* the reaction Ir(C2H4)2(Cp)* → Ir(C2H4)2* + (Cp)* on Ir(111) precovered with 5.6 CO per nm², 1.61 nm² cell: rev-vdW-DF2 (remark: DFT didn't follow the whole path) Ir-C distance in the transition state (breaking bond) 3.55 Å, magnitude of the transition state's imaginary frequency (rigid slab) 21 cm-1, net Bader charge on the adsorbate in the transition state 0.56 e, zero-point correction to the forward barrier -0.02 eV